Calculated properties

ilmenite-type calcium tin oxide, -3% uniaxial strain along [11-20], other dimensions held | rigid-ion Morse (force field) (remark: without LO-TO splitting) | top optical phonon 761 cm⁻¹
TiTaHfRu3 (P3m1) | PET-MAD-S 1.6 (machine-learned potential) (remark: without LO-TO splitting) | top optical phonon 230 cm⁻¹